Calculated properties

## amorphous InGaZnO₄, In atom (bonded to 4 O at 2.03 to 2.11 Å), pristine structure from quench run 4
r²SCAN results
remark: such values missed their lab check, which had only other elements; a learned potential made the glass
C_Q (e²qQ/h) of ¹¹⁵In: 221 MHz
electric field gradient asymmetry parameter: 0.34